Calculated properties

[DFT-LDA] SnSb2S2Te2 in R3m: lowest optical phonon at the zone centre (negative if imaginary) = 36.75 cm⁻¹
[r²SCAN] MgLa2GeO6 in C2/m: formation energy = -3.1 eV/atom
[PET-MAD-S 1.6 (machine-learned potential)] HfSnGe2O8 in I-4: shear modulus (Hill average) = 81.68 GPa, Young's modulus (Hill average) = 217.8 GPa, elastic constant C11 = 414.8 GPa, elastic constant C12 = 186.4 GPa, elastic constant C13 = 133.1 GPa, elastic constant C33 = 281.4 GPa
[r²SCAN] Hg3Cu in I4/mmm: volume = 20 Å³/atom
[HSE] Ti2NbN3 in Immm: lowest optical phonon at the zone centre (negative if imaginary) = -63.55 cm⁻¹
[r²SCAN+SOC] Zr6Al2GaC3 in C2/m, -3% (001) biaxial strain, out-of-plane dimension fixed: calculated band gap = 0.0 eV
[optB88-vdW] Cu3VSe3Te in R3m: formation energy = -0.4 eV/atom
[r²SCAN] Zr2FeGe in P21/m: volume = 18 Å³/atom
[RS-DDH] SrLi2GeS2Se2 in C2, ε_biax = -1% in the (001) plane: calculated smallest direct gap = 3.011 eV
[PET-OMat-S (machine-learned potential)] AuSnBi in P3m1: shear modulus (Hill average) = 7.27 GPa, Young's modulus (Hill average) = 20.62 GPa, elastic constant C11 = 55.74 GPa, elastic constant C12 = 33.26 GPa, elastic constant C13 = 39.20 GPa, elastic constant C33 = 47.02 GPa
[r²SCAN] ordered Hg0.2Zn0.8Se0.4Te0.6 in R3m, uniaxial [11-20] strain of -1.2%: lowest optical phonon at the zone centre (negative if imaginary) = 17.52 cm⁻¹
[r²SCAN] SrAl2Ge2O8 in P-3: formation energy = -2.7 eV/atom
[r²SCAN+D3(BJ)-ATM] Mg3TiRh4 in P4/mmm: density of states within about 0.2 eV of the Fermi level = 0.362 states/eV per atom
[r²SCAN+D3(BJ)] VMoS3Se in P1: density = 4.958 g/cm³, mean distance to the nearest neighbour = 2.370 Å, mean distance from V to its 6 nearest neighbours = 2.384 Å
[DFT-LDA] Mg4RhAg in P4/mmm: lowest optical phonon at the zone centre (negative if imaginary) = 66.32 cm⁻¹
[GGA-PBEsol] BaSnTeO6 in P-6c2: lowest optical phonon at the zone centre (negative if imaginary) = 50.50 cm⁻¹, mean electronic relative permittivity = 3.528, long-wavelength refractive index (mean over directions) = 1.878, birefringence (extraordinary less ordinary index) = -0.143